crystal & space group & theory & unit-cell parameter a [Å] & c [Å] \\
\hline
In3GaTe2Se2 & P3m1 & PBE+D3(BJ) & 4.123 & 17.02 \\